formula, space group, theory, remark, calculated excess of the least direct gap over the band gap in TASK [eV]
Na12Nb4O17, P1, TASK, -, 0.04
BaKMoO6Sc, P63mc, TASK, -, 0.00
SrNd2Ga2O7, P1, TASK, 4f levels left out, 0.00